First-principles data

Q: What does rev-vdW-DF2//r²SCAN+rVV10 give for the reaction H* → H(g) (desorption of a radical) at a surface P atom on H-covered In0.5Ga0.5P(001)-2×2 (one H on each dimer, 1.28 nm² cell) (remark: not checked against measurements; one random arrangement of the alloy)?
A: The energy change on desorption is 3.37 eV.